At the r2SCAN-D4/SMD//B3LYP-D4 with no outer waters level, aqueous [Ta(HPO$_{4}$)(OH)$_{4}$(H$_{2}$O)]⁻ + H$_{3}$PO$_{4}$ ⇌ [Ta(HPO$_{4}$)(H$_{2}$PO$_{4}$)(OH)$_{3}$]⁻ + 2 H$_{2}$O (ligand, in any protonation state: phosphate) (remark: not checked against measurements, and ωB97M-V/SMD's mean absolute error on binding constants is 9.3 log units) shows a log10(K$_{eq}$) at T = 25 °C of 7.5.
At the r2SCAN-D4/SMD//B3LYP-D4 with no outer waters level, the aqueous equilibrium [MoOF(OH)3(H2O)]⁻ + HF ⇌ [MoOF2(OH)2]⁻ + 2 H2O (remark: not checked against measurements, and ωB97M-V/SMD's mean absolute error on binding constants is 9.3 log units) shows a log10(K$_{eq}$) at T = 25 °C of 10.0.
At the ωB97M-V/SMD//B3LYP-D4 with no outer waters level, the reaction [Ru(OH)$_{4}$(H$_{2}$O)$_{2}$] + C$_{4}$H$_{6}$O$_{6}$ ⇌ [Ru(C$_{4}$H$_{3}$O$_{6}$)(OH)(H$_{2}$O)$_{2}$] + 3 H$_{2}$O in aqueous solution (ligand, in any protonation state: L-tartrate) (remark: not checked against measurements, and ωB97M-V/SMD's mean absolute error on binding constants is 9.3 log units) shows a log10(K$_{eq}$) at T = 25 °C of 13.0 and a standard molar Gibbs energy of reaction at 25 °C of -74.4 kJ/mol.
At the ωB97M-V/C-PCM//B3LYP-D4 with no outer waters level, the complexation of aqueous [RuO(OH)$_{4}$] by C$_{3}$H$_{4}$O$_{4}$ to form [RuO$_{2}$(C$_{3}$H$_{3}$O$_{4}$)(OH)(H$_{2}$O)] with loss of H$_{2}$O (ligand, in any protonation state: malonate) (remark: not checked against measurements, and ωB97M-V/SMD's mean absolute error on binding constants is 9.3 log units) shows a log10(K$_{eq}$) at T = 25 °C of -3.1.
According to ωB97M-V/SMD//B3LYP-D4 with 12 explicit outer waters, the complexation of aqueous [NbO(C$_{2}$H$_{3}$O$_{2}$)(OH)$_{2}$(H$_{2}$O)$_{2}$] by C$_{2}$H$_{4}$O$_{2}$ to form [NbO(C$_{2}$H$_{3}$O$_{2}$)(C$_{2}$H$_{4}$O$_{2}$)(OH)$_{2}$(H$_{2}$O)] with loss of H$_{2}$O (ligand, in any protonation state: acetate) (remark: not checked against measurements, and ωB97M-V/SMD's mean absolute error on binding constants is 2.5 log units) has a log10(K$_{eq}$) at T = 25 °C of -0.6 and a standard molar Gibbs energy of reaction at 25 °C of 3.4 kJ/mol.